Calculated properties

When ZrPdNiSi2 (space group #119) is calculated with GGA-PBEsol, the softest optical mode frequency at q = 0 (negative if unstable) is 114.9 cm⁻¹.
When NbRh2Hg (space group #139) ((001) in-plane biaxial strain of +1%) is calculated with HSE, the D(E) averaged from about 0.2 eV below to about 0.2 eV above EF is 0.343 states/eV per atom, the average Fermi velocity is 6.617 10⁵ m/s, the strain energy per atom is 2.233 meV atom⁻¹ and the average of the two in-plane principal stresses (tension taken as positive) is 2.139 GPa.
When La4Pt2Cu5Ag (space group #42) is calculated with rev-vdW-DF2, the D(E) averaged from about 0.4 eV below to about 0.4 eV above EF is 0.644 states/eV per atom.
When SrNi2Si2 (space group #139) ((001) in-plane biaxial strain of -3.6%) is calculated with HSE, the softest optical mode frequency at q = 0 (negative if unstable) is 134.5 cm⁻¹.
When Zr2TaNbO8F2 (space group #3) is calculated with GGA-PBEsol, the bulk modulus B is 158 GPa.
We ran GGA-PBEsol on Sc3PdAl3Si2 (space group #189) (remark: without LO-TO splitting) and found that its highest optical phonon frequency at Γ is 372 cm⁻¹.
When L12 Pt3Al (-0.75% axial strain in the [111] direction) is calculated with r²SCAN, the cell parameter a is 3.885 Å, the volumetric mass density is 17.33 g/cm3, the average nearest-neighbor distance is 2.738 Å, the d_min(Pt–first shell) is 2.738 Å, the longest center-to-vertex distance in the Pt coordination polyhedron is 2.756 Å and the mean lateral strain ε_lat is 0.222 %. Experimentally, unstrained Pt3Al (Cu3Au type, Pm-3m) has a = 3.876 Å. Experimentally, unstrained Pt3Al (phase not stated) has a density of 17.453 g/cm³ (X-ray).
When Li3Lu2ScTe6 (space group #162) is calculated with WC, the calculated minimum direct energy gap is 1.296 eV.
When Nb3Al5 (space group #65) is calculated with MS2, the formation energy per atom is -0.33 eV/atom.
We ran GGA-PBEsol on Cs2BaCd2O4 (space group C2/m) and found that its softest optical mode frequency at q = 0 (negative if unstable) is 44.08 cm⁻¹, its average electronic part of the relative permittivity is 4.103 and its zero-frequency electronic refractive index (directional average) is 2.026.
When HfTi5N6 (space group #187) is calculated with r²SCAN, the volumetric mass density is 7.048 g/cm3, the average nearest-neighbor distance is 2.139 Å, the cell parameter a is 2.968 Å, the unit-cell parameter c is 15.49 Å and the mean Ti-site bond distance (CN = 6) is 2.134 Å.
We ran r²SCAN on NaMg2AlS4 (space group #121) ((100) in-plane biaxial strain of +1.2%) and found that its strain energy per atom is 1.290 meV atom⁻¹ and its average of the two in-plane principal stresses (tension taken as positive) is 0.750 GPa.
We ran GGA-PBEsol on Li2Cd2BrCl5 (space group #1) and found that its softest optical mode frequency at q = 0 (negative if unstable) is 64.13 cm⁻¹, its average electronic part of the relative permittivity is 3.740 and its zero-frequency electronic refractive index (directional average) is 1.934.
We ran HSE on Hf3V2CN4 (space group #156) (in the Nb3V2CN4 lattice) and found that its D(E) averaged from about 0.2 eV below to about 0.2 eV above EF is 0.163 states/eV per atom and its spin polarization P close to the Fermi level is 15.13 %.
We ran MACE-MPA-0 (machine-learned potential) on Li2BaCaSb2 (space group P-3m1) and found that its average volume per atom is 27.9 Å3/atom.
When SiBr4 (space group #121) (under 2 GPa) is calculated with DD-RSH-CAM, the calculated band gap is 6.85 eV.
When K3Ag3P2 (space group #166) is calculated with r²SCAN, the formation energy per atom is -0.41 eV/atom.
When CeFeGe3 (space group I4mm) (+2% uniaxial strain along [001], other dimensions held) is calculated with GGA-PBEsol, the strain energy per atom is 3.746 meV atom⁻¹ and the stress along the uniaxial loading direction (positive for tension) is 3.464 GPa.
We ran vdW-DF-cx on LiZrIrSn (space group #216) (remark: without LO-TO splitting) and found that its highest optical phonon frequency at Γ is 396 cm⁻¹.
When Na2LaScSeS3 (space group #6) ((010) in-plane biaxial strain of +2%) is calculated with r²SCAN50, the calculated minimum direct energy gap is 5.314 eV, the strain energy per atom is 5.609 meV atom⁻¹ and the average of the two in-plane principal stresses (tension taken as positive) is 1.864 GPa.
When SrInB2O6 (space group #148) is calculated with HSE, the softest optical mode frequency at q = 0 (negative if unstable) is 115.3 cm⁻¹.
We ran N12 on Ta3NbC2 (space group #6) and found that its formation energy per atom is -0.67 eV/atom.
When Mg2PtO4 (space group Pbam) is calculated with TASK, the me* is 0.95 m0.
When GaAl2As3 (space group #119) (+1% axial strain in the [001] direction) is calculated with r²SCAN, the mean lateral strain ε_lat is -0.309 %.